DFT results

Crystal, Symmetry, System, Method, Remark, Result
"hydroxylated monoclinic HfO2(-111), with 2.3 terminal OH and 2.3 bridging OH per nm²", -, "surface Hf atom (bonded to 7 O; 1.5 Å below the adsorbate-free surface's top heavy atom) beside intact adsorbed Ti(OMe)4, coverage 0.76 per nm²", PBEsol ΔSCF on r²SCAN+rVV10 geometries, "its lab check passed, but had no case like this; its calibration, in a metal, may not carry over; a bond of the surface opens; less sure for a transition metal in a compound", "Hf 4f7/2 core ionization energy (relative to the vacuum level of the surface with no adsorbate, calibrated using one experimental peak) 20.84 eV"
zinc-blende GaSb, F-43m, "Si on Sb's site, charge -1, Td symmetry, local vibrational mode: the only one, 3-fold degenerate", PBEsol at r²SCAN's lattice, -, vibrational wavenumber in the harmonic approximation using a cell with 64 sites and a single k point 349 cm^-1
amorphous In-Ga-Zn oxide (In:Ga:Zn = 3:2:1), -, "O atom (bonded to 4 In at 2.13 to 2.32 Å), defect-free, quenched sample 8", r²SCAN with semicore states, such values missed their lab check; a learned potential made the glass, ¹⁷O quadrupole coupling C_Q (eQV_zz/h) 2.52 MHz
ScBr3···HN(CH3)2 reactant complex on the gas-phase protonolysis pathway to Sc(N(CH3)2)Br2 + HBr, -, multiplicity: singlet, ωB97X-D3(BJ), -, entropy change from the isolated reactants at 298 K and 1 bar -163.0 J/(mol K); q_Hirshfeld (first reactant fragment) -0.33 e
YAG (Al5Y3O12), -, point defect Ce_Y, r2SCAN meta-GGA, -, Bader charge of the Ce atom in charge state +1 2.42 e; Bader charge of the Ce atom in charge state 0 2.13 e; Bader charge of the Ce atom in charge state -1 1.89 e
single Mn atom adsorbed on the Mo(110) surface at a biaxial tensile strain of 1.5%, -, -, DFT (PBEsol), the same calculation in r2SCAN+rVV10 missed its lab check on metal adatoms, "adatom adsorption energy, E_ads = E(slab+atom) − E(slab) − E(atom) -3.702 eV"
InMe3 adsorbed on bare Re(0001), -, "coverage 0.95 per nm², reacted: split into InCH3 (on Re) and 2 × CH3 (on Re), 2 In-C bonds opened", vdW-DF2, -, shortest adsorbate–surface In–Re distance 2.91 angstrom
bond scission in SiH3CH3* to give CH3* and SiH3* on Si-terminated NiSi2(111) with a pre-existing Ni adlayer of 15.6 atoms per nm², -, slab cell with a surface area of 1.15 nm², harmonic transition-state theory on optB88-vdW//rev-vdW-DF2, the same calculation in rev-vdW-DF2 missed its lab check on clean surfaces' barriers, log10 of the forward rate constant in s⁻¹ at 200 °C 3.7; log10 of the forward rate constant in s⁻¹ at 300 °C 5.2; log10 of the forward rate constant in s⁻¹ at 400 °C 6.3; base-10 logarithm of the per-site reverse rate constant in s⁻¹ at 300 °C and unit coverages 8.1; reactive sticking coefficient at 300 °C (log10) 0.0
h-BN, P63/mmc, "C on N's site next to Si on B's site, at the measured lattice, charge 0, atom: B with 2 N at 1.44 to 1.47 Å and 1 C at 1.47 Å, 1.5 Å from the defect", HSE06 ΔSCF on r²SCAN geometries, "such values missed their lab check, which had only other elements", B 1s XPS chemical shift relative to the defect-free host -1.22 eV
"perovskite BaTiO3:Na,Ta (2 Na_Ba + 2 Ta_Ti per 8 f.u.)", -, "one SQS supercell relaxed to zero stress, Cm symmetry", HSE06 on r²SCAN+rVV10 geometries, not checked against measurements, theoretical E_gap 3.69 eV
short-circuited Ru(0001)/ZrO2(001)/Ru(0001) capacitor with a polar Pca2_1 film, -, "8 cation planes thick, hcp Ru strained to fit the film, abrupt single-domain model, polarization counted from cubic fluorite, polarized from bottom to top, with one O moved from the film's outermost layer into the electrode at the bottom interface, one per 80 Å², neutral cell", r²SCAN+rVV10, not checked against measurements; the electrode is strained by up to 5.5%, "ΔN_e (Bader, defect to bottom electrode's own atoms) -0.03; Bader electron transfer from the defect to the top electrode atoms 0.03; Bader atomic charge of the relocated O -0.91 e; depth of the moved O beyond the electrode's first metal plane 0.51 angstrom"
α-cristobalite SiO2(101) with a single-silanol density of 4.9 nm⁻², -, "reaction La-O-H* + Ti(OMe)4 → La-O-Ti(OMe)3* + MeOH (next cycle's ligand exchange; following O-H* + LaCp3 → O-La(C5H5)2* + CpH and then O-La(C5H5)2* + H2O → O-La(C5H5)(OH)* + CpH and then O-La(C5H5)(OH)* + H2O → O-La(OH)2* + CpH; the grafted La is bonded to two O and two OH of the surface), A_cell = 1.63 nm²", RPBE//r²SCAN+rVV10, not checked against measurements; the starting surface has a lower form, reactant adsorption energy (negative if bound) -0.56 eV; E(separated products) − E(separated reactants) -0.18 eV; reaction energy from separated reactants to separated products at the most favorable site found -0.51 eV; pre-desorption reaction energy E_rxn (vs. separated reactants) -0.36 eV; desorption energy of the gaseous byproduct 0.18 eV
4H-SiC, -, "nearest-neighbor B_C–Be_Si pair, 4H polytype, charge -1, on the C site with 4 Si at 1.89 Å and the Si site with 4 C at 1.89 to 1.90 Å, atom: Si with 3 C at 1.87 to 1.91 Å and 1 B at 1.92 Å, 1.9 Å from the defect", PBEsol ΔSCF on r²SCAN geometries, such values missed their lab check; the frozen core may make Si's shifts 10 to 20% too large, Si 2p core-level shift relative to the same site in the perfect crystal -0.94 eV; Si 2p binding energy minus its site-averaged value in the defect-free lattice -0.96 eV
"Ge(100)-p(2×2) (clean, buckled dimers)", -, "Cl atom (bonded to Al, and to Ge of the surface) of intact adsorbed AlMe2Cl, surface coverage 0.78 nm⁻²", PBEsol ΔSCF on r²SCAN+rVV10 geometries, "not checked against measurements; at best metastable, as a reacted form is lower", "ΔE_B(Cl 2p3/2) relative to gaseous Me2AlCl, Cl bonded to Al -1.59 eV"
cleavage of SiHCl3* into SiHCl2* and Cl* on CsCl-structured RuSi(110) with Ru/Si termination and 7.2 preadsorbed Cl per nm², -, slab cell with a surface area of 0.97 nm², r²SCAN+rVV10//rev-vdW-DF2, "the same calculation in rev-vdW-DF2 missed its lab check on clean surfaces' barriers; the surface itself rearranges; the layer rearranges into a higher form than its reference, and a lower one may exist; DFT didn't follow the whole path; it binds differently on the clean surface; the clean surface's value is doubtful", "coverage-induced shift of the transition-state energy from its clean-surface value, both relative to the gas phase 1.12 eV"
reaction HI* → H* + I* on Al-terminated Al3Ta(110) precovered with 6.5 I per nm², -, slab cell with a surface area of 1.4 nm², RPBE//rev-vdW-DF2, "not checked against measurements; the surface itself rearranges; the layer rearranges into a lower form than its reference; the layer rearranges into a higher form than its reference, and a lower one may exist; an adsorbed state may be short-lived; the layer has a lower arrangement that the search missed; the products may have a lower form, or attract", "energy change of the surface reaction, each species adsorbed on its own 0.38 eV"
reaction Ni(tmeda)Cl2* → NiCl2* + tmeda* on Al/Ni-terminated NiAl(110) precovered with 3.0 CH3CH(CH2)CH3 per nm², -, "1.64 nm² cell, tmeda: tetramethylethylenediamine", r²SCAN+rVV10//rev-vdW-DF2, "the same calculation in rev-vdW-DF2 missed its lab check on clean surfaces' barriers; the path may rise further; only an estimate, as no saddle converged; may be bound too weakly, as this method favours another spin", activation energy (E_a) relative to the adsorbed reactant state 0.38 eV
IrAl3, P63/mmc, "freestanding [0001]-oriented nanowire, 0.63 nm in diameter,, 16-atom Al12Ir4 repeat unit", RPBE on rescaled r²SCAN geometries, not checked against measurements; partly reconstructed from the ideal cut, excess energy with respect to bulk at 0 K 0.884 eV/atom; excess energy per unit nominal surface area at 0 K 1.44 J m-2
"one P atom on free-standing monolayer 1H-WSe2 with two Se vacancies, one in each face and as close as they can be", -, where it lands, RPBE-D3(0) on r²SCAN+rVV10 geometries, -, total magnetic moment 1 μB
"slab model of the monoclinic ZrO2 (111) surface (P21/c, free-standing, 6 cation layers)", -, "clean film with 2 Gd on the Zr sublattice and 1 O vacancy per cell (A = 49 Å²), Gd in the cation layer nearest the vacuum", r²SCAN on r²SCAN+rVV10 geometries, the same calculation in r2SCAN+rVV10 missed its lab check, segregation energy E_seg relative to the centre of the film (negative if favourable) -0.942 eV per Gd
tetragonal rutile SnO2, -, point defect P_O, HSE06 hybrid DFT, this charge state isn't settled, distance between P and its nearest neighbor O in the +7 charge state 1.53 angstrom; P dopant offset from the lattice site at q = +7 1.81 angstrom
bare MgO(100) surface, -, "surface O atom (bonded to 4 Mg, and to Mo of the adsorbate; 0.5 Å above the adsorbate-free surface's top heavy atom) beside intact adsorbed MoF6, surface coverage 0.71 nm⁻²", r²SCAN ΔSCF on r²SCAN+rVV10 geometries, "its lab check passed, but had no case like this; a bond of the surface opens", O 1s BE shift from the substrate line (initial-state part only) 2.29 eV
zircon-type HfSiO4, -, "point defect Mn_Hf, charge -1, spin 2, about C2v symmetry, nucleus: Si with 4 O at 1.63 to 1.64 Å, 3.62 Å from the atom with the most spin, mean of 2 alike", HSE06 hybrid DFT, -, Voronoi spin population of the atom 0.003 electrons; integrated s spin density inside the atomic PAW sphere 0.001 electrons; p contribution to the site's PAW-sphere spin magnetisation 0.001 electrons; d-orbital spin population in the atom's PAW sphere 0.001 electrons
gas-phase abstraction MoHCp(CO)3 + CH3 → MoCp(CO)3 + CH4, -, -, transition-state theory with Eckart tunneling on ωB97M-V//ωB97X-D3(BJ), "not checked against measurements; overstated, as the saddle lies below the reactants", log₁₀[k_∞(100 °C)/(cm³ molec⁻¹ s⁻¹)] -12.9; log₁₀[k_∞(200 °C)/(cm³ molec⁻¹ s⁻¹)] -12.8; log₁₀[k_∞(300 °C)/(cm³ molec⁻¹ s⁻¹)] -12.7; log₁₀[k_∞(400 °C)/(cm³ molec⁻¹ s⁻¹)] -12.6